Crystal & System & Theory & Remark & Result \\
\hline
aqueous SiF$_3$-CH$_2$SiH$_3$ + F⁻ reaction (Si-C cleavage, SiC or SiCO cluster model) & 3 further explicit waters, etchant at 1 mol/L, an alternative to the lowest path found, associative path & LC-ωPBE-D3(BJ)/SMD//B3LYP-D4 & this method missed its lab check; rough, as a constrained structure stands in for a saddle & ΔG‡(25 °C, largest rise from reactants or any earlier minimum) 125.5 kJ/mol \\
the aqueous cleavage of the Si-N bond of SiH3-NHSiH3 (a cluster model of hydrogen-rich nitride or polysilazane) by water & 3 further explicit waters, in pure water, an alternative to the lowest path found, associative path & PBE0-D3(BJ)/SMD//B3LYP-D4 & this method missed its lab check; ωB97M-V's Si-N barriers are far below those from measured etch rates & ΔG‡(25 °C, largest rise from reactants or any earlier minimum) 97.3 kJ/mol \\
the aqueous cleavage of the Si-O bond of Si(OH)3-OSi(OH)F2 (a cluster model of SiO2) by acid hydrolysis with H3O⁺ & 3 further explicit waters, etchant at 1 mol/L, associative path & ωB97M-V/SMD//B3LYP-D4 & this method missed its lab check; probably too high, as the hydronium must stay beside the bond & ΔG‡(25 °C, largest rise from reactants or any earlier minimum) 85.8 kJ/mol; log₁₀(k$_{TST}$/s⁻¹) per bond (25 °C, [etchant] = 1 M) -2.2; log10 k$_{Eyring}$ (second order, per bond, k in L mol⁻¹ s⁻¹, dilute limit, 25 °C) -2.2 \\
aqueous cleavage of the Hf-N bond of Hf(NH2)3-NHHf(NH2)3 (a cluster model of a nitrogen-rich nitride of Hf) by H2O2 (keeping its O-O bond) & 3 further explicit waters, etchant at 1 mol/L, a path on which the metal first binds the new group & ωB97M-V/C-PCM//B3LYP-D4 & this method missed its lab check; rough, as its top isn't a saddle; the metal has fewer neighbors than in many solids, so may react far more easily than its film; the metal may hold too few waters; ωB97M-V's barriers on metals are below measured ones; forms with a further bridge, which can be much lower, were left out & maximum Gibbs energy rise from the reactants or any on- or off-path minimum to a later transition state at 25 °C 69.0 kJ/mol; log₁₀(k$_{TST}$/s⁻¹) per bond (25 °C, [etchant] = 1 M) 0.7 \\
HF-aided reaction of liquid water with SiH$_2$(SiH$_3$)-Br (a cluster model of silicon after a halogen etch) that breaks the Si-Br bond & 3 further explicit waters, etchant at 1 mol/L, associative path & ωB97M-V/SMD//B3LYP-D4 & this method missed its lab check; rough, as its top isn't a saddle & maximum Gibbs energy rise from the reactants or any on- or off-path minimum to a later transition state at 25 °C 45.6 kJ/mol; log₁₀(k$_{TST}$/s⁻¹) per bond (25 °C, [etchant] = 1 M) 4.8; log10 k$_{Eyring}$ (second order, per bond, k in L mol⁻¹ s⁻¹, dilute limit, 25 °C) 7.2 \\
the aqueous cleavage of the Si-Si bond of SiH2(SiH3)-SiH3 (a cluster model of silicon) by NH2O⁻ & 3 further explicit waters, etchant at 1 mol/L, associative path & PBE0-D3(BJ)/SMD//B3LYP-D4 & this method missed its lab check & ΔG‡(25 °C, largest rise from reactants or any earlier minimum) 73.4 kJ/mol; log₁₀(k$_{TST}$/s⁻¹) per bond (25 °C, [etchant] = 1 M) -0.1 \\
HF$_2$⁻-mediated Ge–Ge scission of Ge(SiH$_3$)$_2$(OH)-GeH$_3$ (a cluster representing SiGe) in aqueous medium & 3 further explicit waters, etchant at 1 mol/L, an alternative to the lowest path found, direct path with no adduct & ωB97M-V/SMD//B3LYP-D4 & this method missed its lab check; ωB97M-V's barriers for Ge and SiGe are far above those from measured etch rates & ΔG‡(25 °C, largest rise from reactants or any earlier minimum) 144.9 kJ/mol \\
HF attack on a Si(NH$_2$)$_3$-N(CH$_3$)$_2$ cluster representing SiCN with Si–N bond rupture in aqueous medium & 3 further explicit waters, etchant at 1 mol/L, associative path & ωB97M-V/C-PCM//B3LYP-D4 & this method missed its lab check; ωB97M-V's Si-N barriers are far below those from measured etch rates & ΔG‡(25 °C, largest rise from reactants or any earlier minimum) 22.5 kJ/mol; log₁₀(k$_{TST}$/s⁻¹) per bond (25 °C, [etchant] = 1 M) 8.8 \\
aqueous-phase silicon–nitrogen bond hydrolysis assisted by H$_2$SO$_4$ in silicon nitride modeled as the Si(NH$_2$)$_3$-NHSiH$_3$ cluster & 3 further explicit waters, etchant at 1 mol/L, its parts already together, an alternative to the lowest path found, associative path & ωB97M-V/C-PCM//B3LYP-D4 & this method missed its lab check; rough, as a constrained structure stands in for a saddle; ωB97M-V's Si-N barriers are far below those from measured etch rates & ΔG‡(25 °C, largest rise from reactants or any earlier minimum) 49.9 kJ/mol \\
reaction of Ge(OH)$_3$-Cl with F⁻ in water that breaks the Ge–Cl bond & 3 further explicit waters, etchant at 1 mol/L, associative path & r2SCAN-D4/SMD//B3LYP-D4 & this method missed its lab check & ΔG‡(25 °C, largest rise from reactants or any earlier minimum) 14.1 kJ/mol; log₁₀(k$_{TST}$/s⁻¹) per bond (25 °C, [etchant] = 1 M) 10.3 \\
Si–H bond-breaking reaction of the model silicon cluster SiH(SiH$_3$)$_2$-H with water in the aqueous phase & 4 further explicit waters, in pure water, an alternative to the lowest path found, direct path with no adduct & LC-ωPBE-D3(BJ)/SMD//B3LYP-D4 & this method missed its lab check & ΔG‡(25 °C, largest rise from reactants or any earlier minimum) 127.2 kJ/mol \\
aqueous cleavage of the Si-O bond of Si(OH)3-OH by OH⁻ & 3 further explicit waters, etchant at 1 mol/L, associative path & ωB97M-V/C-PCM//B3LYP-D4 & this method missed its lab check & ΔG‡(25 °C, largest rise from reactants or any earlier minimum) 48.3 kJ/mol; log₁₀(k$_{TST}$/s⁻¹) per bond (25 °C, [etchant] = 1 M) 4.3 \\
aqueous cleavage of the Si-O bond of SiF3-OSO2OH (a cluster model of SiO2 in sulfuric acid) by acid hydrolysis with H3O⁺ & 3 further explicit waters, etchant at 1 mol/L, associative path & ωB97M-V/C-PCM//B3LYP-D4 & this method missed its lab check; a lower path may exist; probably too high, as the hydronium must stay beside the bond & ΔG‡(25 °C, largest rise from reactants or any earlier minimum) 51.0 kJ/mol; log₁₀(k$_{TST}$/s⁻¹) per bond (25 °C, [etchant] = 1 M) 3.9 \\
aqueous cleavage of the Si-O bond of SiH2(OH)-OSiH3 (a cluster model of hydrogen silsesquioxane) by acid hydrolysis with H3O⁺ & 3 further explicit waters, etchant at 1 mol/L, associative path & ωB97M-V/SMD//B3LYP-D4 & this method missed its lab check; probably too high, as the hydronium must stay beside the bond & ΔG‡(25 °C, largest rise from reactants or any earlier minimum) 79.4 kJ/mol; log₁₀(k$_{TST}$/s⁻¹) per bond (25 °C, [etchant] = 1 M) -1.1; log10 k$_{Eyring}$ (second order, per bond, k in L mol⁻¹ s⁻¹, dilute limit, 25 °C) -1.1 \\
the aqueous cleavage of the B-O bond of [B(OH)F2-OSiH3]⁻ (a cluster model of borosilicate glass) by HF2⁻ & 3 further explicit waters, etchant at 1 mol/L, dissociative path & r2SCAN-D4/SMD//B3LYP-D4 & this method missed its lab check; continuum solvation is poor at so high a charge; rough, as its top isn't a saddle & ΔG‡(25 °C, largest rise from reactants or any earlier minimum) 77.6 kJ/mol; log₁₀(k$_{TST}$/s⁻¹) per bond (25 °C, [etchant] = 1 M) -0.8 \\
the aqueous cleavage of the B-O bond of [B(OH)F2-OSiH3]⁻ (a cluster model of borosilicate glass) by H3PO4 & 3 further explicit waters, etchant at 1 mol/L, dissociative path & ωB97M-V/SMD//B3LYP-D4 & this method missed its lab check; rough, as its top isn't a saddle & ΔG‡(25 °C, largest rise from reactants or any earlier minimum) 60.5 kJ/mol; log₁₀(k$_{TST}$/s⁻¹) per bond (25 °C, [etchant] = 1 M) 2.2; log10 k$_{Eyring}$ (second order, per bond, k in L mol⁻¹ s⁻¹, dilute limit, 25 °C) 2.2 \\
aqueous cleavage of the Si-O bond of SiH-O at a corner of the cage Si4O6, whose other corners bear H (a cluster model of hydrogen silsesquioxane) by acid hydrolysis with H3O⁺ & 3 further explicit waters, etchant at 1 mol/L, associative path & r2SCAN-D4/SMD//B3LYP-D4 & this method missed its lab check; probably too high, as the hydronium must stay beside the bond & ΔG‡(25 °C, largest rise from reactants or any earlier minimum) 62.0 kJ/mol; log₁₀(k$_{TST}$/s⁻¹) per bond (25 °C, [etchant] = 1 M) 1.9 \\
the aqueous oxidation of the Si-Si bond of SiH-Si across the dimer of a nine-atom cage cut from Si(100) and capped with H (a cluster model of silicon) by peracetic acid & 3 further explicit waters, etchant at 1 mol/L, one-step oxidation & r2SCAN-D4/SMD//B3LYP-D4 & this method missed its lab check & ΔG‡(25 °C, largest rise from reactants or any earlier minimum) 72.2 kJ/mol; log₁₀(k$_{TST}$/s⁻¹) per bond (25 °C, [etchant] = 1 M) 0.1 \\
the aqueous cleavage of the In-Sb bond of In(OH)2(H2O)-SbH2 (a cluster model of InSb) by OH⁻ & 3 further explicit waters, etchant at 1 mol/L, hydrolysis & r2SCAN-D4/SMD//B3LYP-D4 & this method missed its lab check; the metal has fewer neighbors than in many solids, so may react far more easily than its film; the metal may hold too few waters; ωB97M-V's barriers on metals are below measured ones & ΔG‡(25 °C, largest rise from reactants or any earlier minimum) 114.9 kJ/mol; log₁₀(k$_{TST}$/s⁻¹) per bond (25 °C, [etchant] = 1 M) -7.3 \\
HF attack in water that cleaves the Si–N bond at the Si(NH$_2$)-NH corner of a Si$_4$(NH)$_6$ cage (a model of silicon nitride with the other corners H-capped) & 3 further explicit waters, etchant at 1 mol/L, direct path with no adduct & r2SCAN-D4/SMD//B3LYP-D4 & this method missed its lab check; ωB97M-V's Si-N barriers are far below those from measured etch rates & ΔG‡(25 °C, largest rise from reactants or any earlier minimum) 9.3 kJ/mol; log₁₀(k$_{TST}$/s⁻¹) per bond (25 °C, [etchant] = 1 M) 11.2 \\
aqueous cleavage of the Sn-O bond of Sn(OH)3-OGa(OH)2(H2O) (a cluster model of an oxide of In, Ga, Zn or Sn, such as IGZO or ITO) by HF2⁻ & 3 further explicit waters, etchant at 1 mol/L, a path on which the metal first binds the new group & ωB97M-V/SMD//B3LYP-D4 & this method missed its lab check; the metal has fewer neighbors than in many solids, so may react far more easily than its film; the metal may hold too few waters; ωB97M-V's barriers on metals are below measured ones; forms with a further bridge, which can be much lower, were left out & ΔG‡(25 °C, largest rise from reactants or any earlier minimum) 43.7 kJ/mol; log₁₀(k$_{TST}$/s⁻¹) per bond (25 °C, [etchant] = 1 M) 5.1 \\
Si–O hydrolysis (cluster: Si(OH)$_3$-OSiF$_3$, model for: SiO$_2$, reagent and solvent: water) & 3 further explicit waters, in pure water, associative path & ωB97M-V/C-PCM//B3LYP-D4 & this method missed its lab check & ΔG‡(25 °C, largest rise from reactants or any earlier minimum) 81.8 kJ/mol; log10 of the reaction rate per bond in 1/s from the Eyring equation for pure water at 25 °C -1.5 \\
OH⁻ attack in aqueous solution that breaks the Si–Si bond of Si(OH)F-Si on a (100)-type edge of a ten-atom silicon cage passivated with hydrogen & 3 further explicit waters, etchant at 1 mol/L, associative path & PBE0-D3(BJ)/SMD//B3LYP-D4 & this method missed its lab check & ΔG‡(25 °C, largest rise from reactants or any earlier minimum) 67.0 kJ/mol; log₁₀(k$_{TST}$/s⁻¹) per bond (25 °C, [etchant] = 1 M) 1.1 \\
aqueous cleavage of the Si-O bond of Si(OCH3)2(CH=CH2)-OCH3 by acid hydrolysis with H3O⁺ & 3 further explicit waters, etchant at 1 mol/L, associative path & DLPNO-CCSD(T)/CBS//B3LYP-D4 plus ωB97M-V/SMD solvation & this method missed its lab check; probably too high, as the hydronium must stay beside the bond & ΔG‡(25 °C, largest rise from reactants or any earlier minimum) 80.9 kJ/mol; log₁₀(k$_{TST}$/s⁻¹) per bond (25 °C, [etchant] = 1 M) -1.4 \\